Calculated properties

formula & space group & functional & magnetic moment [μB per atom] \\
\hline
MnSiZr & P6̄2m & r²SCAN & 0.89 \\